Computed values

GFN1-xTB (tight binding) run on Ga₅ScN₆ (R3) finished: lowest zone-center optical phonon frequency (negative if imaginary) = 84.02 1/cm
MACE-MPA-0 (machine-learned potential) run on TiCoPtCu (Pmmm) finished: lowest zone-center optical phonon frequency (negative if imaginary) = 138.1 1/cm